Computed values

- trigonal As1 B1 In1 P1 (P3m1, trigonal), (11$\bar{2}$0)-oriented surface, 7.4 Å slab: PET-MAD-S 1.6 (machine-learned potential) surface formation energy 0.37 J/m^2
- orthorhombic sodium magnesium fluoride (Pnma, orthorhombic), (001)-oriented surface, 8.0 Å slab: MACE-MPA-0 (machine-learned potential) surface formation energy 0.69 J/m^2
- chalcopyrite silver gallium sulfide, (110)-oriented surface, 4.1 Å slab: PET-OMat-S (machine-learned potential) surface formation energy 0.28 J/m^2
- monoclinic Ge2 Si4 W3 (C2/m, monoclinic), (100)-oriented surface, 11.8 Å slab: MACE-MPA-0 (machine-learned potential) surface formation energy 1.89 J/m^2
- trigonal ordered PbS$_{0.5}$Se$_{0.5}$ (P3m1, trigonal), (11$\bar{2}$0)-oriented surface, 10.4 Å slab: TPSS (remark: doubtful: it includes the strain energy of another functional's geometry) surface formation energy 0.38 J/m^2
- rhombohedral ordered PbTe$_{0.5}$S$_{0.5}$ (R$\bar{3}$m, rhombohedral), (11$\bar{2}$0)-oriented surface, 8.9 Å slab: WC (remark: doubtful: it includes the strain energy of another functional's geometry) surface formation energy 0.33 J/m^2
- cubic aluminum antimonide, (110)-oriented surface, 17.4 Å slab: SCAN (remark: doubtful: it includes the strain energy of another functional's geometry) surface formation energy 0.69 J/m^2
- cubic Li1 Pd2 Sn1 (Fm$\bar{3}$m, cubic), (110)-oriented surface, 8.9 Å slab: LDA (remark: doubtful: it includes the strain energy of another functional's geometry) surface formation energy 1.14 J/m^2